Simulation summary

Task: estimate the r2SCAN result for cobalt-site nickel in CoGePtSi (Pmc21) (1/8 substitution).
Answer: mean density of states in a window of roughly ±0.4 eV centred on E_F 0.245 states/eV per atom

Task: estimate the HSE06 result for a neutral Pd vacancy (site 1 of 4) in Pd9CuIn2 (P4/mmm) (24-atom cell).
Answer: mean density of states in a window of roughly ±0.4 eV centred on E_F 0.493 states/eV per atom

Task: estimate the BEEF-vdW result for V3W (Fm-3m).
Answer: mean density of states in a window of roughly ±0.4 eV centred on E_F 1.389 states/eV per atom

Q: What does r2SCAN+rVV10 give for niobium-site antimony (site 1 of 3) in C2N2Nb3Ta5 (P3m1) (1/12 substitution)?
A: The mean density of states in a window of roughly ±0.4 eV centred on E_F is 0.376 states/eV per atom.

Task: estimate the PBEsol result for nickel-site aluminum in MoNiRu2 (P4/mmm) (1/8 substitution).
Answer: mean density of states in a window of roughly ±0.4 eV centred on E_F 0.874 states/eV per atom

Q: What does AM05 give for Sr3NiAl3Ge2 (P31m)?
A: The mean density of states in a window of roughly ±0.4 eV centred on E_F is 0.465 states/eV per atom.

Task: estimate the r2SCAN+SOC result for a neutral silicon-on-titanium antisite defect in SiTbTi (P4/nmm) (24-atom simulation cell) (remark: doubtful).
Answer: mean density of states in a window of roughly ±0.4 eV centred on E_F 0.873 states/eV per atom, M_tot per cell 47.13 Bohr magnetons, maximum local spin moment 5.995 Bohr magnetons and largest orbital moment magnitude on any atom 0.384 Bohr magnetons

Q: What does PBEsol give for Cu6Ni5 (C2/m)?
A: The mean density of states in a window of roughly ±0.4 eV centred on E_F is 1.219 states/eV per atom.

Task: estimate the HSE06 result for Hf (Im-3m).
Answer: mean density of states in a window of roughly ±0.4 eV centred on E_F 1.576 states/eV per atom

Task: estimate the mBEEF result for In2Pd2Sc (P-3m1).
Answer: mean density of states in a window of roughly ±0.4 eV centred on E_F 0.342 states/eV per atom

As measured, FeLaO3 (Pnma) has an ordered moment of 4.6 μB (for Fe).
Q: What does optB86b-vdW give for rhombohedral FeLaO3?
A: The mean density of states in a window of roughly ±0.4 eV centred on E_F is 0.626 states/eV per atom, the spin polarisation near the Fermi level is -55.86 % and the maximum local spin moment is 3.034 Bohr magnetons.

Q: What does PBEsol give for zinc-site aluminum in Pt2RhZn4 (I4/mmm) (12.5% Al-doped)?
A: The mean density of states in a window of roughly ±0.4 eV centred on E_F is 0.282 states/eV per atom.